Crystal; Space group; Method; Result
RbNi(SeO4)2; R-3; HSE06; calculated smallest direct gap 2.33 eV
Na3CeY3Se8; R-3m; HSE06; "calculated smallest direct gap 2.13 eV; calculated band gap in the presence of spin-orbit coupling 1.85 eV; calculated SOC-corrected minimum direct gap 1.95 eV"